compound  case  functional  remark  result
Mn at the Σ11 (113)[1-10] symmetric tilt grain boundary in fcc Ir  one solute atom per 0.86 nm²  r2SCAN  not checked against measurements  segregation energy to the free surface, referenced to a substitutional solute in bulk Ir, most favourable site on either fracture surface (negative favours segregation) -0.57 eV
copper at the coincidence-lattice interface of iridium (111) with the titanium-terminated (111) face of TiN  solute coverage 1 atom per 1.02 nm², 16:13 coincidence cell, 13.9° rotation, TiN strained 0.8% and 0.8%  r2SCAN  not checked against measurements; an idealized interface, with no sites tried inside the TiN; the conductor would break within itself first  solute segregation energy to the free Ir fracture surface relative to a substitutional site in bulk Ir (negative if bound) -0.45 eV